DFT results

HSE06+SOC run on GaAl4Sb5 [Imm2], electrons finished: Seebeck coefficient at 300 K (doping 1e+18 per cm³) = -465 μV/K, Seebeck coefficient at 300 K (doping 1e+19 per cm³) = -278 μV/K, Seebeck coefficient at 300 K (doping 1e+20 per cm³) = -127 μV/K, Seebeck coefficient at 300 K (doping 1e+21 per cm³) = -49 μV/K
r²SCAN run on MgBa2B2S6 [R-3m, no. 166] (remark: has imaginary modes) finished: most imaginary phonon frequency = -51 cm-1, highest phonon frequency = 883 cm-1, highest longitudinal phonon frequency at gamma = 883 cm-1
r²SCAN run on Y2TeO6 [P2_12_12_1, no. 19], at a temperature of 600 K finished: lattice thermal conductivity = 2.4 W/(m K), isotopically pure lattice thermal conductivity = 2.4 W/(m K), lattice thermal conductivity in 100 nm grains = 2.0 W/(m K), lattice thermal diffusivity = 0.82 mm²/s, isochoric heat capacity = 2.90 MJ/(m³ K), heat capacity weighted anharmonic linewidth percent of frequency = 3.4
r²SCAN+rVV10 run on Sr3EuCl8 [I4/mmm] finished: mean on site force constant (Sr) = 70 N/m, mean on site force constant (Eu) = 67 N/m, mean on site force constant (Cl) = 55 N/m